| Crystal | Symmetry | System | Functional | Strain energy Es [meV atom⁻¹] | Half-trace of the in-plane stress tensor (compression negative) [GPa] |
|---|---|---|---|---|---|
| hexagonal AlTi3C2 | P63/mmc | (0001) biaxial strain, ε = -1% | GGA-PBEsol | 3.375 | -4.331 |